{"formula": "Sn2SiGeS8", "case": "sheet", "xc": "MACE-MPA-0 (machine-learned potential)", "formation energy [eV per atom]": -0.33}
{"formula": "In4Ga2As5P", "sg": "Cm", "xc": "MACE-MPA-0 (machine-learned potential)", "polycrystalline P-wave velocity [km s⁻¹]": 4.197, "speed of sound (shear waves, polycrystal) [km s⁻¹]": 2.201, "elastic-constant Debye temperature TD [K]": 244.0}
{"formula": "orthorhombic Zr2AlSb", "sg": "Pmn21", "xc": "DFT-PBE", "formation energy [eV per atom]": -0.57}
{"formula": "orthorhombic FeS2", "case": "(001) facet, 6.8 Å thick film", "xc": "DFT-PBE", "remark": "doubtful", "surface energy γ [J/m^2]": 1.33}
{"formula": "trigonal PdTeSe", "sg": "P3m1", "case": "point defect I_Te, doped with 25% iodine", "xc": "DFT-PBEsol", "DOS within ~0.4 eV of EF [states/eV per atom]": 0.481}
{"formula": "tetragonal AgCuIn2Se4", "sg": "I-4", "case": "point defect Cu_Ag^×, 32-site supercell", "xc": "DFT-PBE", "average nearest-neighbor outward relaxation at the defect site [angstrom]": -0.172, "maximum host-atom displacement [angstrom]": 0.175}
{"formula": "wurtzite BAs", "measured": "BAs (zincblende, F-43m): band gap 1.82 eV", "xc": "HSE06@PBE", "computed widest DOS gap near the Fermi level EF [eV]": 1.792, "computed energy separation between the highest filled and lowest empty states [eV]": 1.792}
{"formula": "trigonal ordered In0.25Ga0.75S", "sg": "P3m1", "xc": "PBE+D3(BJ)", "unit-cell parameter a [angstrom]": 3.658, "cell length c [angstrom]": 15.58}
{"formula": "rhombohedral AuSbTe2", "sg": "R3m", "case": "(11-20) facet, 4.1 Å thick film", "xc": "DFT-PBE", "average nearest-neighbor distance ⟨dNN⟩ [angstrom]": 2.702, "distance between the top and bottom atomic planes of the slab [angstrom]": 2.513, "separation of the closest pair of atoms [angstrom]": 2.656}
{"formula": "hexagonal NbB2", "case": "(10-11) facet, 16.6 Å thick film", "xc": "DFT-PBEsol", "surface energy γ [J/m^2]": 2.14}
{"formula": "tetrataenite (NiFe)", "case": "(110) facet, 7.0 Å thick film", "xc": "DFT (r2SCAN)", "remark": "doubtful: it includes the strain energy of another functional's geometry", "surface energy γ [J/m^2]": 2.60}
{"formula": "trigonal WMo2", "sg": "P-3m1", "case": "point defect Ta_W, substitution level 1/9", "xc": "DFT-PBEsol", "unit-cell parameter a [angstrom]": 4.438, "cell length c [angstrom]": 2.727, "mean distance between the dopant and its 8 nearest neighbours [angstrom]": 2.738, "ΔV_atom/V_atom [%]": 0.412}
{"formula": "Ge4Te3Se", "case": "sheet", "xc": "PET-OMat-S (machine-learned potential)", "ΔE_mix vs. isostructural 2D GeSe and 2D GeTe [meV atom⁻¹]": 5.885}
{"formula": "trigonal Pb3SSeTe", "sg": "P3m1", "case": "point defect Se_Pb^× (next to 3 S and 3 Se), 24-site supercell", "xc": "DFT (r2SCAN)", "average nearest-neighbor outward relaxation at the defect site [angstrom]": 0.056, "maximum host-atom displacement [angstrom]": 0.186}
{"formula": "trigonal HfSSe", "sg": "P3m1", "case": "nanosheet, 1L nanosheet", "xc": "PBE+rVV10L", "computed energy gap [eV]": 0.71}
{"formula": "Pt2S2SeTe", "sg": "P3m1", "case": "Ga substituting for Pt (next to 3 S and 3 Te), 12.5% Ga", "xc": "rev-vdW-DF2", "unit-cell parameter a [angstrom]": 3.746, "cell length c [angstrom]": 9.985, "mean distance between the dopant and its 6 nearest neighbours [angstrom]": 2.631, "ΔV_atom/V_atom [%]": 1.163}